First-principles data

Task: estimate the r2SCAN+rVV10 result for a single Ir adatom at a close-packed step of Ta(110) (remark: this method missed its lab check on barriers; the program warned about an electronic state; the slab's magnetism may be an artefact).
Answer: hopping activation energy on the upper side of the step, on the terrace 0.790 eV, descent saddle-point energy for the hop mechanism, relative to the upper-edge adsorption site 1.870 eV, Ehrlich–Schwoebel barrier for hopping (step-descent saddle energy minus terrace saddle energy) 1.133 eV, interlayer diffusion barrier by the exchange (push-out) mechanism, from the upper step edge 0.755 eV and ES barrier for descent by exchange, E<sub>saddle</sub>(step) − E<sub>saddle</sub>(terrace) 0.018 eV